Formula; Functional; Height of Ga above the clean surface's top atoms [Å]; Displacement of Ga from the lattice site [Å]; Distance from Ga to the nearest Cu [Å]; Bader charge of Ga [e]; Largest displacement of a host atom [Å]
substitutional Ga at a site 5.4 Å below the Cu(100) surface; rev-vdW-DF2; -5.33; 0.03; 2.57; 0.26; 0.08